Simulation summary

Within DD-PBE0 on HSE06 geometries, Mo on Al's site in wurtzite AlN [P63mc] (charge +2, spin 1/2, about Cs symmetry, nucleus: Al with 4 N at 1.85 to 1.95 Å, 3.17 Å from the atom with the most spin, mean of 2 alike) (remark: the isotropic part lacks core polarization) is found to have an isotropic ²⁷Al hyperfine coupling a of 16.3 MHz and an axial ²⁷Al hyperfine coupling b (A∥ = a + 2b) of 1.60 MHz.
Within DD-PBE0 on HSE06 geometries, the Zn<sub>Al</sub>–H<sub>i</sub> pair in alpha-aluminum oxide [R-3c] (charge +1, spin 1/2, about C1 symmetry, nucleus: Al with 6 O at 1.82 to 1.98 Å, 1.89 Å from the atom with the most spin) (remark: the isotropic part lacks core polarization) is found to have an isotropic ²⁷Al hyperfine coupling a of -24.9 MHz and an axial ²⁷Al hyperfine coupling b (A∥ = a + 2b) of 1.08 MHz.